single iron adatom on the clean (001) face of tetragonal W$_{2}$N isostructural with β-Mo$_{2}$N by rev-vdW-DF2 (remark: the same calculation in r2SCAN+rVV10 missed its lab check on metal adatoms; the surface is metastable, as it has a lower form; one such structure, met by chance) => adsorption energy from the free atom, once it has entered or rearranged the surface -4.920 eV
isolated Ir adatom at the B-type step (triangular microfacet) on Al(111) by r2SCAN+rVV10 (remark: this method missed its lab check on metal adatoms; one such structure, met by chance) => adsorption energy from the free atom, once it has entered or rearranged the surface -8.997 eV
single W adatom on the Mo(110) surface whose outermost layer is one-quarter Pb by r2SCAN+rVV10 (remark: this method missed its lab check on metal adatoms; the added element's arrangement is assumed; one such structure, met by chance) => adsorption energy from the free atom, once it has entered or rearranged the surface -8.380 eV
isolated Hf adatom at the A step of stepped Au(111) (square microfacet) by r2SCAN+rVV10 (remark: this method missed its lab check on metal adatoms; one such structure, met by chance) => adsorption energy from the free atom, once it has entered or rearranged the surface -8.436 eV
single W adatom on one layer of pseudomorphic Pd on Cu(100) by r2SCAN+rVV10 (remark: this method missed its lab check on metal adatoms; a lower site may have been missed; probably depends on the cell's size; the added element's arrangement is assumed; one such structure, met by chance) => adsorption energy from the free atom, once it has entered or rearranged the surface -7.173 eV
isolated Rh adatom at the A step of stepped Pd(111) (square microfacet) by PBEsol (remark: the same calculation in r2SCAN+rVV10 missed its lab check on metal adatoms; one such structure, met by chance) => adsorption energy from the free atom, once it has entered or rearranged the surface -5.727 eV
Fe monomer on Zr(0001) by PBEsol (remark: the same calculation in r2SCAN+rVV10 missed its lab check on metal adatoms; functionals disagree on its spin; one such structure, met by chance) => adsorption energy from the free atom, once it has entered or rearranged the surface -5.987 eV
single Fe adatom at a close-packed step of fcc Co(100) by RPBE (remark: the same calculation in r2SCAN+rVV10 missed its lab check on metal adatoms; one such structure, met by chance) => adsorption energy from the free atom, once it has entered or rearranged the surface -4.087 eV